First-principles data

Q: What does optB88-vdW give for a substitutional Sb impurity at the Ta site (Sb_Ta) in Ta2O2F3 (C2/c) (1 in every 8 substituted) (remark: doubtful)?
A: The average DOS within approximately ±0.4 eV of the Fermi level is 0.248 states/eV per atom.

Task: estimate the PBE+D3(BJ) result for a 2D sheet of Cu2WP2Cl2 (Fmm2) (1 ML) (remark: doubtful).
Answer: electron affinity χ 3.77 eV

Task: estimate the PET-MAD-S 1.6 (machine-learned potential) result for Hf4C3N (Pm-3m).
Answer: θ_D from the mean sound velocity 526.6 K

Task: estimate the WC result for a (001)-oriented orthorhombic perovskite LaScO3 surface (11.3 Å thick).
Answer: electron affinity χ 1.83 eV

Q: What does RPBE give for a (11-20)-oriented GaAlNP surface (P3m1) (10.6 Å thick)?
A: The electron affinity χ is 4.31 eV.

Q: What does DFT-LDA give for a substitutional Hg impurity at the Al site (Hg_Al) (site 4 of 5) in In3Al5P8 (Cm) (1 in every 10 substituted) (remark: doubtful: it includes the strain energy of another functional's geometry)?
A: The substitution energy E_sub is 2.20 eV.

Task: estimate the GGA-PBEsol result for a (001)-oriented rock salt NbC surface (Fm-3m) (11.2 Å thick) (remark: doubtful: it includes the strain energy of another functional's geometry).
Answer: surface energy σ 1.64 J/m^2
Experimentally, NbC (Fm-3m) has a mean surface energy of 2.35 J/m².

Q: What does PW91 give for a neutral Y monovacancy (V_Y) in Y2Sc3N5 (R-3m) (cell size N_atoms = 30) (remark: doubtful: the moment doesn't fit the electron count, so bands are partly filled on this k-mesh)?
A: The net spin magnetisation per cell is 1.585 μB and the largest atomic spin magnetic moment is 0.199 μB.

Q: What does mBJ give for a substitutional N impurity at the O site (N_O) (next to 2 Hf and 1 Sn) in HfSnO4 (Cmmm) (12.5% N doping, -0.8% biaxial strain in the (010) plane ({110} in the parent tetragonal cell)) (remark: doubtful)?
A: The theoretical widest DOS gap near the Fermi level E_F is 3.306 eV.

Q: What does r²SCAN give for a neutral Se monovacancy (V_Se) (next to 2 Hf and 1 Ta) in a sheet of HfZrTaSe6 (27-atom host supercell, chemical potentials taken from the elemental phases)?
A: The formation energy E_f is 3.26 eV.

Q: What does GGA-PBE give for In3AlGa2N6 (Cm)?
A: The m_e* is 0.11 mₑ.

Task: estimate the MACE-MPA-0 (machine-learned potential) result for a substitutional Ge impurity at the Al site (Ge_Al) (site 4 of 4) in Al4P3Sb (R3m) (1 in every 16 substituted).
Answer: substitution energy E_sub 1.72 eV